Simulation summary

| compound | system | functional | remark | shortest bond from adsorbate Ru to surface Ti [Å] |
|---|---|---|---|---|
| Ru(η5-C5H5)2 adsorbed on clean Ti(0001) | molecular adsorption, coverage 0.84 nm⁻² | rev-vdW-DF2 | the program warned about an electronic state; partly dissociated, with a bond stretched by over 18% | 2.22 |